DFT results

methylated amorphous SiO2 (a model of SiOCH), with 2.8 Si-CH3 and 1.4 OH per nm², reaction O-H* + Ru(C6H6)(chd) → O-Ru(C6H6)(chd·H)* (Ru(C6H6)(chd) = (benzene)(1,3-cyclohexadiene)ruthenium) at a full inhibitor layer of (dimethylamino)trimethylsilane (bound by SiMe3(NMe2) + H* → SiC3H9* + C2H7N; 0.7 per nm²), 1.45 nm² cell | r2SCAN+rVV10 (remark: not checked against measurements; one patch of a glass that a learned potential made; the slab may have a lower form) | TS energy relative to separated reactants 1.02 eV | activation barrier from the adsorbed state 1.65 eV | ΔETS, inhibited minus uninhibited surface, each at its best site 0.82 eV | ΔE, separated reactants → adsorbed products -0.12 eV
Ru (0001), bare, reaction Ru(chd)(CO)3 → Ru(chd)(CO)2* + CO* (Ru(chd)(CO)3 = tricarbonyl(1,3-cyclohexadiene)ruthenium) at a full inhibitor layer of 3-hexyne (bound by hexyne → C6H9* + ½ H2; 3.2 per nm²), less one molecule per cell,, 1.57 nm² cell | r2SCAN+rVV10 (remark: not checked against measurements; other bonds change too; the inhibitors move aside, over an unknown barrier; the top may be a constrained point on the way into the layer) | TS energy relative to separated reactants -0.17 eV | ΔETS, inhibited minus uninhibited surface, each at its best site 3.89 eV
a-Al2O3 with a surface OH coverage of 7.2 per nm², reaction O-H* + MoCl5 → O-MoCl4* + HCl at a full inhibitor layer of hexafluoroacetylacetone (enol) (bound by Hhfac + OH* → C5HO2F6* + H2O; 2.7 per nm²), less one molecule per cell,, 1.11 nm² cell | r2SCAN+rVV10 (remark: not checked against measurements; one patch of a glass that a learned potential made; the slab has a lower form) | TS energy relative to separated reactants -0.41 eV | activation barrier from the adsorbed state 0.61 eV | ΔETS, inhibited minus uninhibited surface, each at its best site 0.91 eV | ΔE, separated reactants → adsorbed products -0.41 eV | ΔE, separated reactants → separated products -0.67 eV
bare W(110), reaction [S]* + Hf(NMe2)4 → NMe2* + [S]Hf(NMe2)3* (Hf(NMe2)4 = tetrakis(dimethylamido)hafnium) at a full inhibitor layer of butanethiol (bound by BuSH → C4H9* + S* + ½ H2; 2.7 per nm²), 1.48 nm² cell | optB88-vdW//r2SCAN+rVV10 (remark: not checked against measurements; from a constrained structure, not a true saddle) | TS energy relative to separated reactants -0.14 eV | activation barrier from the adsorbed state 0.96 eV